{"compound": "CsEuMgF6", "space_group": "Imma", "method": "the free ion's multiplets", "μ_eff (free f ion, 300 K) [μ_B]": 3.1}
{"compound": "Cm2Zr2O7", "space_group": "Fd-3m", "method": "the free ion's multiplets", "μ_eff (free f ion, 300 K) [μ_B]": 7.7}
{"compound": "Th3P4-type Sm3S4", "method": "the free ion's multiplets", "μ_eff (free f ion, 300 K) [μ_B]": 2.3}